Calculations on the orthorhombic WP(1 0 0) surface (thickness t = 5.7 Å) with PET-MAD-S 1.6 (machine-learned potential) yield a surface energy of 2.4 J/m2.